Calculated properties

Calculations on a surface Ru atom (bonded to 6 Al and 4 Ru, and to N of the adsorbate; 0.2 Å above the adsorbate-free surface's top heavy atom) beside intact adsorbed HNEtMe on bare RuAl(110) (coverage 1.00 per nm²) with r2SCAN+rVV10 yield a shortest Ru-Al bond distance of 2.58 angstrom, a max. Ru-Al bond distance of 2.67 angstrom, a shortest Ru–Ru bond of 2.98 angstrom, a largest bonded Ru–Ru distance of 3.09 angstrom and an interatomic distance of the Ru-N bond (substrate to adsorbate) of 2.28 angstrom.